Calculated properties

Task: estimate the GGA-PBEsol result for a nanosheet of hafnium sulfide HfS₂.
Answer: ionization potential (IP) 6.92 eV

Experiment gives CuInO2 (R-3m) a = 3.292, c = 17.388 Å (delafossite).
Q: What does GGA-PBE give for 3R-CuInO₂?
A: The a is 3.347 Å, the unit-cell parameter c is 17.48 Å, the crystallographic density Dx is 6.180 g/cm^3, the mean nearest-neighbor separation is 1.938 Å and the smallest interatomic separation is 1.849 Å.

Task: estimate the GGA-PBE result for a (010)-oriented surface of zuktamrurite (FeP₂) (slab thickness = 11.3 Å) (remark: doubtful).
Answer: ionization potential (IP) 5.26 eV

Q: What does PBE+D3(BJ) give for Hf2Se3Te [Cm]?
A: The calculated band gap Eg is 0.00 eV.

Task: estimate the GGA-PBEsol result for Sc3In2GaN6 [P3m1] (remark: doubtful).
Answer: total (electronic + ionic) dielectric constant 14.0

Task: estimate the DFT-LDA result for Co2NiRuSi8 [Pmm2].
Answer: calculated band gap Eg 0.00 eV

Task: estimate the GGA-PBE result for Cd substituting for Ag (CdAg) (site 4 of 4) in orthorhombic intermetallic Ag₆AlSn [Pmm2] (1 in every 24 substituted).
Answer: a 4.755 Å, b-axis lattice constant 6.067 Å, unit-cell parameter c 5.116 Å, mean dopant-site bond length (CN = 12) 2.994 Å and relative change in volume per atom 0.847 %

Q: What does DFT-LDA give for a (001) film of CaGe (about 8 Å thick, with Sc for the outermost Ca)?
A: The calculated band gap Eg is 0.00 eV.

Task: estimate the DFT-LDA result for a sheet of Ga3Se2S [Cm] (2 layers) (remark: doubtful).
Answer: hole effective mass (harmonic mean over directions) 2.069 m_e

Q: What does DFT-LDA give for monoclinic ScInGaAlO₆ [Cm] (remark: doubtful: the cell and its end members may not have kept one structure)?
A: The ΔE_mix vs. Cm ScGa₂AlO₆ and Cm ScIn₂AlO₆ is 33.12 meV/atom.

Q: What does r2SCAN+D3(BJ) give for monoclinic AlPSe₄ [C2]?
A: The a is 11.14 Å, the b-axis lattice constant is 5.951 Å and the unit-cell parameter c is 5.971 Å.

Q: What does GGA-PBE give for the (110) orthorhombic titanium tin sulfide TiSnS₄ surface [Imma] (slab thickness = 5.1 Å)?
A: The EA is 5.17 eV.